Simulation summary

Calculations on niobium nitride on gallium nitride (10-10) with r2SCAN with HSE06 band edges (remark: this method failed its lab check) yield an n-type Schottky barrier of 1.05 eV and a p-type Schottky barrier of 2.10 eV.